Computed values

crystal & case & method & remark & result \\
\hline
the reaction CH2C(OH)CHCO* → CH2C(O)CHCO* + H* on Rh(100) & - & r2SCAN+rVV10//rev-vdW-DF2 & not checked against measurements & ΔE$_{rxn}$ (species adsorbed separately) -0.74 eV \\
a-InGaZnO (In:Ga:Zn = 4:1:1) & In atom (bonded to 5 O and 1 H; to 6 O without the defect; 2.06 Å from the defect) at an O vacancy holding two H (charge +2; as one H on metal and a hydroxyl; the missing O was bonded to 3 In and 1 Zn; nearest metals In at 2.1 Å, In at 2.3 Å, Zn at 2.3 Å, In at 2.6 Å and Ga at 3.3 Å) & HSE06 on r2SCAN geometries & such values missed their lab check, which had only other elements; a learned potential made the glass & ¹¹⁵In C_Q 147 MHz \\